HSE06 gives rhombohedral PdPt2Ca3Sr (R-3m, rhombohedral) (ordered, space group R-3m, 25% unlike pairs) a density of states within about 0.4 eV of the Fermi level of 0.275 states/eV per atom. r2SCAN predicts that Mg4Pt2PdZn (R-3m) has a density of states within about 0.2 eV of the Fermi level of 0.323 states/eV per atom, a shear modulus (Hill average) of 33.92 GPa, a Young's modulus (Hill average) of 91.91 GPa, an elastic constant C11 of 180.8 GPa, an elastic constant C12 of 78.69 GPa and an elastic constant C13 of 56.48 GPa. PBEsol+DMFT gives wolframite-type nickel molybdate (P2/c, monoclinic) ((001)-plane biaxial strain: -1%) a largest lasting moment of a d shell in the paramagnet of 1.829 μB and a largest instantaneous moment of a d shell of 1.881 μB. PET-OMat-S (machine-learned potential) gives tetragonal NiPdPt2Mn2 (P4mm, tetragonal) a shear modulus (Hill average) of 58.22 GPa, a Young's modulus (Hill average) of 154.1 GPa, an elastic constant C11 of 218.3 GPa, an elastic constant C12 of 81.55 GPa, an elastic constant C13 of 131.4 GPa and an elastic constant C33 of 183.8 GPa. PET-OMat-S (machine-learned potential) gives cubic Ti2Ta (Fd-3m, cubic) a lowest optical phonon at the zone centre (negative if imaginary) of -97.33 cm⁻¹. r2SCAN predicts that RhAu8 (I4/mmm) (+1.5% uniaxial strain along [001]) has a density of states within about 0.2 eV of the Fermi level of 0.446 states/eV per atom, an energy relative to the unstrained cell of 0.182 meV/atom and a uniaxial stress, positive in tension of 0.627 GPa. RPA@r2SCAN predicts that AgCu2PO4 (I-42m) has an energy of formation of -1.24 eV per atom. LDA gives monoclinic Ga2In2Au7 (C2/m, monoclinic) (at p = 15 GPa) a calculated band gap of 0.00 eV. r2SCAN predicts that orthorhombic CuNiLa2Si4 (Amm2, orthorhombic) has a longest distance from Cu to its first shell of neighbours of 2.468 Å. TASK gives cubic perovskite strontium metasilicate ((001)-plane biaxial strain: -0.5%) a mean electron mass of 0.36 electron masses. GFN1-xTB (tight binding) predicts that NiAs-type aluminum arsenide (P6_3/mmc, hexagonal) ((0001)-plane biaxial strain: +2%) (remark: doubtful: it relaxed to a cell whose proportions differ from the given one's by over 8%) has an energy relative to the unstrained cell of 5.829 meV/atom and a mean in-plane stress, positive in tension of 2.868 GPa. mBJ predicts that Ca2Ta2O7 (Fd-3m) (+1% biaxial strain in the (001) plane) has a calculated band gap of 3.19 eV. optPBE-vdW gives tetragonal SnCo2Fe (P4/mmm, tetragonal) ((001)-plane biaxial strain: +0.8%) a density of states within about 0.2 eV of the Fermi level of 0.733 states/eV per atom, a mean Fermi velocity of 2.793 10⁵ m/s, a spin polarisation near the Fermi level of -43.73 %, a largest spin moment on one atom of 2.856 μB, an energy relative to the unstrained cell of 0.514 meV/atom and a mean in-plane stress, positive in tension of 1.053 GPa. rVV10 gives triclinic C18H4Cl4Sb4S4 (P-1, triclinic) a volume of 17.2 Å³ per atom. r2SCAN gives rhombohedral ZnNi2AgSc4 (R-3m, rhombohedral) an elastic constant C33 of 148.4 GPa, an elastic constant C44 of 35.53 GPa, a Poisson's ratio (Hill average) of 0.334, a longitudinal speed of sound in a polycrystal of 5.150 km/s, a transverse speed of sound in a polycrystal of 2.571 km/s and an elastic Debye temperature of 331.5 K. PBEsol gives monoclinic TlNiSe (C2/m, monoclinic) a volume of 21.1 Å³ per atom. PBEsol predicts that IrNi7 (Fm-3m) has an elastic constant C44 of 152.3 GPa, a largest spin moment on one atom of 0.778 μB, a Poisson's ratio (Hill average) of 0.301, a longitudinal speed of sound in a polycrystal of 5.839 km/s, a transverse speed of sound in a polycrystal of 3.115 km/s and an elastic Debye temperature of 466.8 K. PBEsol gives rhombohedral BiLaZn2O6 (R-3, rhombohedral) (strained +1.8% in shear between [11-20] and [1-100]) (remark: doubtful) a hole mass (harmonic mean over directions) of 1.490 m_e. HSE06 predicts that orthorhombic MoTa7 (Pmmm, orthorhombic) has a density of states within about 0.2 eV of the Fermi level of 0.792 states/eV per atom. r2SCAN+rVV10 predicts that monoclinic C6H8Cl2N2Ni (P2/c, monoclinic) (at p = 4.5 GPa) has a longest distance from Cl to its first shell of neighbours of 2.168 Å and a change in volume of -14.57 %. HSE06 predicts that orthorhombic Cu4LiPt7 (Pmm2, orthorhombic) has a calculated band gap of 0.00 eV. r2SCAN gives tetragonal Zn4Cu3Mn (P4/mmm, tetragonal) ((100)-plane biaxial strain: +1.5%) (remark: doubtful) a volume of 13.2 Å³ per atom. SOGGA gives orthorhombic FeZr2Hf4As2 (Amm2, orthorhombic) (uniaxial strain ∥ [010]: -3%, transverse dimensions constant) a density of states within about 0.2 eV of the Fermi level of 0.880 states/eV per atom, an energy relative to the unstrained cell of 13.47 meV/atom and a uniaxial stress, positive in tension of -7.842 GPa. LDA predicts that tetragonal BiNiPdSrSb (P4/nmm, tetragonal) has a density of states within about 0.2 eV of the Fermi level of 0.538 states/eV per atom. HSE06 predicts that orthorhombic Sn3S (Pmm2, orthorhombic) ((001)-plane biaxial strain: +1%) has a calculated band gap of 0.00 eV. PET-OMAD-S (machine-learned potential) gives monoclinic K2N2Cl (C2/m, monoclinic) (remark: without LO-TO splitting) a top optical phonon of 1906 cm⁻¹. r2SCAN gives tetragonal ordered In0.2Al0.8As0.8Sb0.2 (I-4m2, tetragonal) (at p = 8 GPa) a volume of 22.9 Å³ per atom. rVV10 predicts that trigonal ZrTaSTe3 (P3m1, trigonal) has a volume of 27.4 Å³ per atom. r2SCAN predicts that ε-SnCu3 (Pmmn, orthorhombic) (uniaxial strain ε = +1.2% along [010]) has a density of states within about 0.2 eV of the Fermi level of 0.256 states/eV per atom, an energy relative to the unstrained cell of 0.497 meV/atom and a uniaxial stress, positive in tension of 1.103 GPa. rVV10 predicts that monoclinic In3BN2Sb2 (Pm, monoclinic) has a calculated band gap of 0.00 eV. PBEsol predicts that Ir8Ni (I4/mmm) (at 10 GPa) has a density of states within about 0.2 eV of the Fermi level of 1.045 states/eV per atom. r2SCAN gives A15 V3Ga (Pm-3n) (remark: doubtful) a net moment of 0.39 μB per atom.